First-principles data

We ran r2SCAN on orthorhombic MgTi$_{4}$N$_{5}$ (Immm, #71) and found that its elongation of the equilibrium crystal habit is 1.02, its flatness of the equilibrium crystal habit is 1.001, its mean surface energy of the equilibrium morphology is 1.41 J/m^2, its energy of formation of a 5 nm nanocrystal is -1.677 eV atom⁻¹ and its degree of sphericity of the equilibrium crystal habit is 0.81.
When La2Te (I4/mmm) is calculated with r2SCAN+rVV10, the elongation of the equilibrium crystal habit is 1.08, the flatness of the equilibrium crystal habit is 1, the dominant facet family's share of the equilibrium crystal shape (ECS) area is 39 %, the mean surface energy of the equilibrium morphology is 0.919 J/m^2, the energy of formation of a 5 nm nanocrystal is -1.008 eV atom⁻¹ and the degree of sphericity of the equilibrium crystal habit is 0.96.
We ran r2SCAN on trigonal Co$_{6}$H (P$\bar{3}$1m, #162) and found that its elongation of the equilibrium crystal habit is 1, its flatness of the equilibrium crystal habit is 1.1, its dominant facet family's share of the equilibrium crystal shape (ECS) area is 24.4 %, its mean surface energy of the equilibrium morphology is 2.23 J/m^2, its energy of formation of a 5 nm nanocrystal is 0.209 eV atom⁻¹ and its degree of sphericity of the equilibrium crystal habit is 0.95.
When monoclinic Ti$_{2}$NiSi$_{2}$ (C2/m, #12) is calculated with r2SCAN, the elongation of the equilibrium crystal habit is 1.06, the flatness of the equilibrium crystal habit is 1.054, the dominant facet family's share of the equilibrium crystal shape (ECS) area is 14 %, the mean surface energy of the equilibrium morphology is 2.12 J/m^2, the energy of formation of a 5 nm nanocrystal is -0.576 eV atom⁻¹ and the degree of sphericity of the equilibrium crystal habit is 0.96.
We ran r2SCAN+rVV10 on Ge2Te2Se (Cmc21) and found that its elongation of the equilibrium crystal habit is 1.04, its flatness of the equilibrium crystal habit is 1.053, its dominant facet family's share of the equilibrium crystal shape (ECS) area is 25 %, its mean surface energy of the equilibrium morphology is 0.32 J/m^2, its energy of formation of a 5 nm nanocrystal is 0.016 eV atom⁻¹ and its degree of sphericity of the equilibrium crystal habit is 0.92.
We ran r2SCAN+rVV10 on tetragonal Hg$_{4}$MnTe$_{4}$Se (I$\bar{4}$, #82) and found that its elongation of the equilibrium crystal habit is 1.232, its flatness of the equilibrium crystal habit is 1, its dominant facet family's share of the equilibrium crystal shape (ECS) area is 51 %, its mean surface energy of the equilibrium morphology is 0.30 J/m^2, its energy of formation of a 5 nm nanocrystal is -0.165 eV atom⁻¹ and its degree of sphericity of the equilibrium crystal habit is 0.91.
When α-Ge is calculated with r2SCAN, the elongation of the equilibrium crystal habit is 1, the flatness of the equilibrium crystal habit is 1, the mean surface energy of the equilibrium morphology is 1.14 J/m^2, the energy of formation of a 5 nm nanocrystal is 0.201 eV atom⁻¹, the degree of sphericity of the equilibrium crystal habit is 0.98 and the proportion of the equilibrium crystal habit covered by {001} faces is 6 %. In the lab, it shows a surface energy of 1.06 J/m² ({111} implied).
We ran r2SCAN+rVV10 on Cs4CdAs14 (P21/c) and found that its elongation of the equilibrium crystal habit is 1.004, its flatness of the equilibrium crystal habit is 1.33, its dominant facet family's share of the equilibrium crystal shape (ECS) area is 25 %, its mean surface energy of the equilibrium morphology is 0.24 J/m^2, its energy of formation of a 5 nm nanocrystal is -0.319 eV atom⁻¹ and its degree of sphericity of the equilibrium crystal habit is 0.91.